gas-phase metathesis of Ti(CH3)Cl3 with SiH3N(CH3)2 to form Ti(N(CH3)2)(CH3)Cl2 and SiH3Cl by ωB97X-D3(BJ) => ΔS of reaction at 1 bar and 298 K 0.3 J/(mol K), ZPE contribution to the enthalpy of reaction -0.9 kJ/mol
the gas-phase reaction In(Me-amd)3 + H2O → In(OH)(Me-amd)2 + HMe-amd, Me-amd: N,N'-dimethylacetamidinato by PBE0-D3(BJ) (remark: not checked against measurements) => reaction entropy ΔSr (298 K, 1 bar) 53 J/(mol K)
gas-phase ligand-exchange reaction NbBr5 + SiCl4 → NbBr4Cl + SiBrCl3 by ωB97X-D3(BJ) => ΔS of reaction at 1 bar and 298 K 18.8 J/(mol K), ZPE contribution to the enthalpy of reaction -0.2 kJ/mol
gas-phase ligand exchange Pt(MeCp)(CH3)3 + Zn(C2H5)2 → Pt(C2H5)(MeCp)(CH3)2 + Zn(C2H5)(CH3) by ωB97X-D3(BJ) => ΔS of reaction at 1 bar and 298 K -6.2 J/(mol K)
formation of SiHI2 and HBr from SiH2I2 and a free Br atom via gas-phase abstraction by ωB97X-D3(BJ) => ΔS of reaction at 1 bar and 298 K 32.8 J/(mol K), ZPE contribution to the enthalpy of reaction -8.1 kJ/mol
the gas-phase ligand exchange SiHCl3 + GeH4 → SiH2Cl2 + GeH3Cl by ωB97X-D3(BJ) => ΔS of reaction at 1 bar and 298 K 19.3 J/(mol K), ZPE contribution to the enthalpy of reaction 3.3 kJ/mol
homogeneous gas reaction in which RhCl(PF3) oxidatively adds HF to afford RhHClF(PF3) by ωB97X-D3(BJ) => ΔS of reaction at 1 bar and 298 K -142.5 J/(mol K), ZPE contribution to the enthalpy of reaction 4.8 kJ/mol
ligand-exchange reaction (cod)Pt(CH3)2 + Al(C2H5)3 → (cod)Pt(C2H5)(CH3) + Al(C2H5)2(CH3) in the gas phase, cod: 1,5-cyclooctadiene by ωB97X-D3(BJ) => ΔS of reaction at 1 bar and 298 K 9.6 J/(mol K), ZPE contribution to the enthalpy of reaction 0.0 kJ/mol
gas-phase abstraction Rh(MeCp)(chd) + F → Rh(cyclo[CH2CHCHCHCHCH])(MeCp) + HF, chd: 1,3-cyclohexadiene by ωB97X-D3(BJ) => ΔS of reaction at 1 bar and 298 K 29.7 J/(mol K), ZPE contribution to the enthalpy of reaction -11.2 kJ/mol
gas-phase abstraction Co(tmeda)Cl2 + NH2 → Co(CH3N(CH3)CH2CHN(CH3)CH3)Cl2 + NH3, tmeda: tetramethylethylenediamine by ωB97X-D3(BJ) (remark: spin-contaminated) => ΔS of reaction at 1 bar and 298 K 16.2 J/(mol K), ZPE contribution to the enthalpy of reaction 3.7 kJ/mol
gas-phase abstraction by NH2 from Pt(acetylacetonate)2, giving Pt(CH3C(O)CHC(CH2)O)(acetylacetonate) + NH3, acac: acetylacetonate by ωB97X-D3(BJ) => ΔS of reaction at 1 bar and 298 K 6.1 J/(mol K), ZPE contribution to the enthalpy of reaction 4.9 kJ/mol
gas-phase protolytic ligand exchange between MoI4 and (CH3)2NNH2 forming Mo(CH3N(CH3)NH)I3 and HI by ωB97X-D3(BJ) => ΔS of reaction at 1 bar and 298 K -13.8 J/(mol K), ZPE contribution to the enthalpy of reaction -13.8 kJ/mol
gas-phase ligand-exchange reaction IrF6 + AlI3 → IrF5I + AlFI2 by ωB97X-D3(BJ) => ΔS of reaction at 1 bar and 298 K 36.5 J/(mol K)
the gas-phase reaction Cu(nacnac)(NH3) → Cu(nacnac) + NH3, nacnac: N,N'-dimethyl-2,4-pentanediiminato by PBE0-D3(BJ) (remark: this method missed its lab check) => reaction entropy ΔSr (298 K, 1 bar) 125 J/(mol K)
gas-phase reaction Y(OMe)3 → Y(OMe)2 + OMe by PBE0-D3(BJ) (remark: not checked against measurements) => reaction entropy ΔSr (298 K, 1 bar) 154 J/(mol K)
gas-phase ligand-exchange reaction PtF6 + GeH4 → PtHF5 + GeH3F by ωB97X-D3(BJ) (remark: a species has a lower, rearranged form) => ΔS of reaction at 1 bar and 298 K 55.0 J/(mol K), ZPE contribution to the enthalpy of reaction 0.9 kJ/mol